First-principles data

PBEsol at r2SCAN's lattice predicts that carbon in an interstitial position (Cᵢ) in beta-Si₃N₄ (defect charge +2, Cs point symmetry) (remark: the structure may be metastable in r2SCAN) has a mean distance from C to 2 N neighbours (for the defect's C) of 1.398 Å.